Formula	Space group	Case	Method	Remark	Result
MoSi2	I4/mmm	Al impurity, rich limits set by the pure elements or spontaneous vacancies, ignoring other compounds	optB86b-vdW on r2SCAN geometries	not checked against measurements; may not be converged with the cell's size; this route is in doubt	activation energy for interstitial diffusion at equilibrium under Mo-rich conditions, referenced to the most stable site 6.35 eV; activation energy for interstitial diffusion at equilibrium under Si-rich conditions, referenced to the most stable site 5.66 eV
CHf	Fm-3m	Cu impurity, rich limits set by the pure elements or spontaneous vacancies, ignoring other compounds	PBEsol on r2SCAN geometries	not checked against measurements	activation energy for interstitial diffusion at equilibrium under Hf-rich conditions, referenced to the most stable site 4.93 eV; activation energy for interstitial diffusion at equilibrium under C-rich conditions, referenced to the most stable site 3.72 eV
TiB2	P6/mmm	dissolved Cu, rich limits set by the pure elements or spontaneous vacancies, ignoring other compounds	PBEsol on r2SCAN geometries	not checked against measurements; may not be converged with the cell's size; this route is in doubt	activation energy for interstitial diffusion at equilibrium under Ti-rich conditions, referenced to the most stable site 7.04 eV; activation energy for interstitial diffusion at equilibrium under B-rich conditions, referenced to the most stable site 7.16 eV
NiSi	Pnma	Na impurity, rich limits set by the pure elements or spontaneous vacancies, ignoring other compounds	RPBE on r2SCAN geometries	not checked against measurements	activation energy for interstitial diffusion at equilibrium under Ni-rich conditions, referenced to the most stable site 4.59 eV; activation energy for interstitial diffusion at equilibrium under Si-rich conditions, referenced to the most stable site 3.67 eV
TaC	Fm-3m	dissolved W, rich limits set by the pure elements or spontaneous vacancies, ignoring other compounds	PBEsol on r2SCAN geometries	not checked against measurements	activation energy for interstitial diffusion at equilibrium under Ta-rich conditions, referenced to the most stable site 11.43 eV; activation energy for interstitial diffusion at equilibrium under C-rich conditions, referenced to the most stable site 11.86 eV
NW	Pm-3m	Mo impurity, rich limits set by the pure elements or spontaneous vacancies, ignoring other compounds	RPBE on r2SCAN geometries	not checked against measurements; this route is in doubt	activation energy for interstitial diffusion at equilibrium under W-rich conditions, referenced to the most stable site 5.84 eV; activation energy for interstitial diffusion at equilibrium under N-rich conditions, referenced to the most stable site 6.31 eV
CTi	Fm-3m	Ag impurity, rich limits set by the pure elements or spontaneous vacancies, ignoring other compounds	RPBE on r2SCAN geometries	not checked against measurements	activation energy for interstitial diffusion at equilibrium under Ti-rich conditions, referenced to the most stable site 6.80 eV; activation energy for interstitial diffusion at equilibrium under C-rich conditions, referenced to the most stable site 6.30 eV
NNb2	P-31m	W impurity, rich limits set by the pure elements or spontaneous vacancies, ignoring other compounds	RPBE on r2SCAN geometries	not checked against measurements; a lower, disordered structure isn't counted; this route is in doubt	activation energy for interstitial diffusion at equilibrium under Nb-rich conditions, referenced to the most stable site 7.32 eV; activation energy for interstitial diffusion at equilibrium under N-rich conditions, referenced to the most stable site 8.54 eV
CoSi2	Fm-3m	Na impurity, rich limits set by the pure elements or spontaneous vacancies, ignoring other compounds	DFT-r2SCAN	not checked against measurements	activation energy for interstitial diffusion at equilibrium under Co-rich conditions, referenced to the most stable site 2.53 eV; activation energy for interstitial diffusion at equilibrium under Si-rich conditions, referenced to the most stable site 2.39 eV
N3Ta4	I4/mmm	W impurity, an ordered alloy, rich limits set by the pure elements or spontaneous vacancies, ignoring other compounds	optB86b-vdW on r2SCAN geometries	not checked against measurements	activation energy for interstitial diffusion at equilibrium under Ta-rich conditions, referenced to the most stable site 10.21 eV; activation energy for interstitial diffusion at equilibrium under N-rich conditions, referenced to the most stable site 11.00 eV
NNb	P-6m2	Cu impurity, rich limits set by the pure elements or spontaneous vacancies, ignoring other compounds	optB86b-vdW on r2SCAN geometries	not checked against measurements	activation energy for interstitial diffusion at equilibrium under Nb-rich conditions, referenced to the most stable site 6.84 eV; activation energy for interstitial diffusion at equilibrium under N-rich conditions, referenced to the most stable site 9.51 eV
NTi2	P4_2/mnm	Au impurity, rich limits set by the pure elements or spontaneous vacancies, ignoring other compounds	PBEsol on r2SCAN geometries	not checked against measurements	activation energy for interstitial diffusion at equilibrium under Ti-rich conditions, referenced to the most stable site 1.54 eV; activation energy for interstitial diffusion at equilibrium under N-rich conditions, referenced to the most stable site 3.54 eV
HfN	Fm-3m	dissolved Al, rich limits set by the pure elements or spontaneous vacancies, ignoring other compounds	DFT-r2SCAN	not checked against measurements	activation energy for interstitial diffusion at equilibrium under Hf-rich conditions, referenced to the most stable site 9.81 eV; activation energy for interstitial diffusion at equilibrium under N-rich conditions, referenced to the most stable site 10.70 eV
Ta	P4_2/mnm	Co impurity	optB86b-vdW on r2SCAN geometries	the same calculation in r2SCAN missed its lab check	equilibrium activation enthalpy of interstitial diffusion, with its most stable site as the zero of energy 2.65 eV
Si2Ta	P6_222	Ru impurity, rich limits set by the pure elements or spontaneous vacancies, ignoring other compounds	optB86b-vdW on r2SCAN geometries	not checked against measurements	activation energy for interstitial diffusion at equilibrium under Ta-rich conditions, referenced to the most stable site 3.95 eV; activation energy for interstitial diffusion at equilibrium under Si-rich conditions, referenced to the most stable site 5.31 eV
Si3Ti5	P6_3/mcm	Mo impurity, rich limits set by the pure elements or spontaneous vacancies, ignoring other compounds	PBEsol on r2SCAN geometries	not checked against measurements; a lower, disordered structure isn't counted; this route is in doubt	activation energy for interstitial diffusion at equilibrium under Ti-rich conditions, referenced to the most stable site 2.90 eV; activation energy for interstitial diffusion at equilibrium under Si-rich conditions, referenced to the most stable site 4.24 eV
TiN	Fm-3m	dissolved Pt, rich limits set by the pure elements or spontaneous vacancies, ignoring other compounds	RPBE on r2SCAN geometries	not checked against measurements	activation energy for interstitial diffusion at equilibrium under Ti-rich conditions, referenced to the most stable site 6.83 eV; activation energy for interstitial diffusion at equilibrium under N-rich conditions, referenced to the most stable site 6.61 eV
Ti	P6_3/mmc	Mn impurity	RPBE on r2SCAN geometries	the same calculation in r2SCAN missed its lab check	equilibrium activation enthalpy of interstitial diffusion, with its most stable site as the zero of energy 1.26 eV
Ta2C	P-3m1	dissolved Al, rich limits set by the pure elements or spontaneous vacancies, ignoring other compounds	optB86b-vdW on r2SCAN geometries	not checked against measurements	activation energy for interstitial diffusion at equilibrium under Ta-rich conditions, referenced to the most stable site 6.94 eV; activation energy for interstitial diffusion at equilibrium under C-rich conditions, referenced to the most stable site 7.94 eV
B2Hf	P6/mmm	Cu impurity, rich limits set by the pure elements or spontaneous vacancies, ignoring other compounds	DFT-r2SCAN	not checked against measurements; may not be converged with the cell's size; this route is in doubt	activation energy for interstitial diffusion at equilibrium under Hf-rich conditions, referenced to the most stable site 9.19 eV; activation energy for interstitial diffusion at equilibrium under B-rich conditions, referenced to the most stable site 8.37 eV
MoN	Pnma	Si impurity, rich limits set by the pure elements or spontaneous vacancies, ignoring other compounds	DFT-r2SCAN	not checked against measurements; the perfect host can distort, which makes this less sure; this route is in doubt	activation energy for interstitial diffusion at equilibrium under Mo-rich conditions, referenced to the most stable site 6.34 eV; activation energy for interstitial diffusion at equilibrium under N-rich conditions, referenced to the most stable site 7.37 eV
Si2Ti	Fddd	Au impurity, rich limits set by the pure elements or spontaneous vacancies, ignoring other compounds	RPBE on r2SCAN geometries	not checked against measurements	activation energy for interstitial diffusion at equilibrium under Ti-rich conditions, referenced to the most stable site 3.22 eV; activation energy for interstitial diffusion at equilibrium under Si-rich conditions, referenced to the most stable site 2.67 eV
Nb4N3	I4/mmm	dissolved W, rich limits set by the pure elements or spontaneous vacancies, ignoring other compounds	PBEsol on r2SCAN geometries	not checked against measurements; this route is in doubt	activation energy for interstitial diffusion at equilibrium under Nb-rich conditions, referenced to the most stable site 9.37 eV; activation energy for interstitial diffusion at equilibrium under N-rich conditions, referenced to the most stable site 11.41 eV
NTa	P-6m2	Co impurity, rich limits set by the pure elements or spontaneous vacancies, ignoring other compounds	optB86b-vdW on r2SCAN geometries	not checked against measurements	activation energy for interstitial diffusion at equilibrium under Ta-rich conditions, referenced to the most stable site 7.12 eV; activation energy for interstitial diffusion at equilibrium under N-rich conditions, referenced to the most stable site 9.79 eV
Si2W	I4/mmm	Co impurity, rich limits set by the pure elements or spontaneous vacancies, ignoring other compounds	PBEsol on r2SCAN geometries	not checked against measurements; may not be converged with the cell's size; the lone guest isn't fully relaxed; this route is in doubt	activation energy for interstitial diffusion at equilibrium under W-rich conditions, referenced to the most stable site 4.43 eV; activation energy for interstitial diffusion at equilibrium under Si-rich conditions, referenced to the most stable site 5.64 eV
Ta2N	P-31m	dissolved Ti, rich limits set by the pure elements or spontaneous vacancies, ignoring other compounds	optB86b-vdW on r2SCAN geometries	not checked against measurements; a lower, disordered structure isn't counted; this route is in doubt	activation energy for interstitial diffusion at equilibrium under Ta-rich conditions, referenced to the most stable site 8.46 eV; activation energy for interstitial diffusion at equilibrium under N-rich conditions, referenced to the most stable site 10.01 eV
NZr	Fm-3m	Mo impurity, rich limits set by the pure elements or spontaneous vacancies, ignoring other compounds	DFT-r2SCAN	not checked against measurements	activation energy for interstitial diffusion at equilibrium under Zr-rich conditions, referenced to the most stable site 8.36 eV; activation energy for interstitial diffusion at equilibrium under N-rich conditions, referenced to the most stable site 10.57 eV
NV	P-6m2	Al impurity, rich limits set by the pure elements or spontaneous vacancies, ignoring other compounds	PBEsol on r2SCAN geometries	not checked against measurements; a structure wasn't relaxed in its final electronic state	activation energy for interstitial diffusion at equilibrium under V-rich conditions, referenced to the most stable site 8.67 eV; activation energy for interstitial diffusion at equilibrium under N-rich conditions, referenced to the most stable site 11.43 eV
Mo2N	I4_1/amd	Cu impurity, rich limits set by the pure elements or spontaneous vacancies, ignoring other compounds	optB86b-vdW on r2SCAN geometries	not checked against measurements; the host's order may not be its lowest; the perfect host can distort, which makes this less sure; a lower, rearranged form of the interstitial may be missing; this route is in doubt	activation energy for interstitial diffusion at equilibrium under Mo-rich conditions, referenced to the most stable site 4.83 eV; activation energy for interstitial diffusion at equilibrium under N-rich conditions, referenced to the most stable site 5.08 eV
CW	P-6m2	Ag impurity, rich limits set by the pure elements or spontaneous vacancies, ignoring other compounds	DFT-r2SCAN	not checked against measurements	activation energy for interstitial diffusion at equilibrium under W-rich conditions, referenced to the most stable site 9.86 eV; activation energy for interstitial diffusion at equilibrium under C-rich conditions, referenced to the most stable site 10.32 eV
CMo2	Pbcn	Ru impurity, rich limits set by the pure elements or spontaneous vacancies, ignoring other compounds	PBEsol on r2SCAN geometries	not checked against measurements; a lower, disordered structure isn't counted; this route is in doubt	activation energy for interstitial diffusion at equilibrium under Mo-rich conditions, referenced to the most stable site 5.22 eV; activation energy for interstitial diffusion at equilibrium under C-rich conditions, referenced to the most stable site 5.53 eV
ZrB2	P6/mmm	dissolved Ni, rich limits set by the pure elements or spontaneous vacancies, ignoring other compounds	DFT-r2SCAN	not checked against measurements; may not be converged with the cell's size; this route is in doubt	activation energy for interstitial diffusion at equilibrium under Zr-rich conditions, referenced to the most stable site 7.04 eV; activation energy for interstitial diffusion at equilibrium under B-rich conditions, referenced to the most stable site 5.97 eV